DFT results

Crystal & Symmetry & System & Functional & Remark & Result \\
\hline
(100) Cr2Zr3N5 surface & #12 & 8.8 Å film & DFT-PBEsol & - & mean density of states in a window of roughly ±0.2 eV centred on EF 0.386 states/eV per atom; DOS spin polarization near EF 0.73 %; highest spin magnetic moment among all atomic sites 2.365 Bohr magnetons \\
(311) L12 FeNi3 surface & - & 4.2 Å film & optPBE-vdW & doubtful: it includes the strain energy of another functional's geometry & specific surface energy 2.5 J/m² \\
corundum-type vanadium sesquioxide & #167 & antimony-on-vanadium substitution (Sb_V), 1 in 16 & r²SCAN+rVV10 & doubtful: it includes the strain energy of another functional's geometry & ΔE_sub 4.9 eV \\
Zn2MgO3 & #164 & - & rigid-ion Morse (force field) & - & atomic volume 9 Å^3/atom \\